DFT results

bare W(110) slab, reaction [C3H4F3S]* + HfCl4 → Cl* + [C3H4F3S]HfCl3 at a full inhibitor layer of CF3C2H4SH (bound by CF3C2H4SH → C3H4SF3* + ½ H2; 6.1 per nm²), less one molecule per cell,, 1.48 nm² cell, gas at 10 Pa by transition-state theory on r2SCAN+rVV10 (remark: not checked against measurements; from a constrained structure, not a true saddle; the reference layer relaxed to a lower form; the top may be a constrained point on the way into the layer; with estimated vibrations) -> log10 of the net rate per site in s⁻¹ at 150 °C, for this reaction in the absence of competing ones -17.3, log10 of the net rate per site in s⁻¹ at 250 °C, for this reaction in the absence of competing ones -14.2, log10 of the net rate per site in s⁻¹ at 350 °C, for this reaction in the absence of competing ones -12.0
clean amorphous HfO2, reaction Ru(PhEt)(Et-chd) → Ru(PhEt)* + Et-chd (Ru(PhEt)(Et-chd) = (1-ethyl-1,4-cyclohexadiene)(ethylbenzene)ruthenium), 1.19 nm² cell, gas at 10 Pa by transition-state theory on HSE06-D3(BJ)//r2SCAN+rVV10 (remark: r2SCAN+rVV10 missed its lab check on sticking probabilities; a lower path may exist; crowded by its periodic images; one patch of a glass that a learned potential made) -> log10 of the net rate per site in s⁻¹ at 150 °C, for this reaction in the absence of competing ones -2.2, log10 of the net rate per site in s⁻¹ at 250 °C, for this reaction in the absence of competing ones 1.1, log10 of the net rate per site in s⁻¹ at 350 °C, for this reaction in the absence of competing ones 3.2, log10 of the net rate per site in s⁻¹ at 450 °C, for this reaction in the absence of competing ones 3.4
(101) face of α-cristobalite (SiO2) bearing 4.9 OCH3 groups per square nanometer, reaction OMe* + MoOCl4 → Cl* + MoOCl3(OMe), 1.63 nm² cell, gas at 10 Pa by transition-state theory on HSE06-D3(BJ)//r2SCAN+rVV10 (remark: r2SCAN+rVV10 missed its lab check on sticking probabilities) -> log10 of the net rate per site in s⁻¹ at 150 °C, for this reaction in the absence of competing ones -10.2, log10 of the net rate per site in s⁻¹ at 250 °C, for this reaction in the absence of competing ones -8.6, log10 of the net rate per site in s⁻¹ at 350 °C, for this reaction in the absence of competing ones -7.4, log10 of the net rate per site in s⁻¹ at 450 °C, for this reaction in the absence of competing ones -6.6
bare Cu(111) slab, reaction HfCp(NMe2)3 → Hf(C5H5)(NMe2)2* + NMe2* (HfCp(NMe2)3 = (cyclopentadienyl)tris(dimethylamido)hafnium) at a full inhibitor layer of butyltrihydroxysilane (bound by Si(nBu)(OH)3 → SiC4H11O3* + ½ H2; 5.4 per nm²), 1.48 nm² cell, gas at 10 Pa by transition-state theory on r2SCAN+rVV10 (remark: not checked against measurements; a surface atom is drawn up, over an unknown barrier; from a constrained structure, not a true saddle; its electronic state is in doubt; the final products' energy is unknown; the reference layer relaxed to a lower form; with estimated vibrations) -> log10 of the net rate per site in s⁻¹ at 150 °C, for this reaction in the absence of competing ones -43.5, log10 of the net rate per site in s⁻¹ at 250 °C, for this reaction in the absence of competing ones -36.2, log10 of the net rate per site in s⁻¹ at 350 °C, for this reaction in the absence of competing ones -31.3
clean TiN(100) surface, reaction RuCpEt(CO)2 → Ru(C5H5)Et(CO)* + CO* (RuCpEt(CO)2 = dicarbonyl(cyclopentadienyl)(ethyl)ruthenium), 1.16 nm² cell, gas at 10 Pa by transition-state theory on r2SCAN+rVV10 (remark: this method missed its lab check on sticking probabilities; the product can fall back, so it assumes a further step that takes 1 s; with estimated vibrations) -> log10 of the net rate per site in s⁻¹ at 150 °C, for this reaction in the absence of competing ones -7.0, log10 of the net rate per site in s⁻¹ at 250 °C, for this reaction in the absence of competing ones -5.8, log10 of the net rate per site in s⁻¹ at 350 °C, for this reaction in the absence of competing ones -6.4, log10 of the net rate per site in s⁻¹ at 450 °C, for this reaction in the absence of competing ones -7.7
bare Ru(0001) slab, reaction Hf(MeCp)2Me2 → HfC7H10* + C6H7* + CH3* (in which further bonds part too; Hf(MeCp)2Me2 = dimethylbis(methylcyclopentadienyl)hafnium), 1.57 nm² cell, gas at 10 Pa by transition-state theory on optB88-vdW//r2SCAN+rVV10 (remark: r2SCAN+rVV10 missed its lab check on sticking probabilities; a higher saddle may lie on the way; a lower path may exist; other bonds change too; the adsorbed molecule has a nearly broken bond; the saddle may be that of another motion) -> log10 of the net rate per site in s⁻¹ at 150 °C, for this reaction in the absence of competing ones 4.1, log10 of the net rate per site in s⁻¹ at 250 °C, for this reaction in the absence of competing ones 4.1, log10 of the net rate per site in s⁻¹ at 350 °C, for this reaction in the absence of competing ones 4.0, log10 of the net rate per site in s⁻¹ at 450 °C, for this reaction in the absence of competing ones 4.0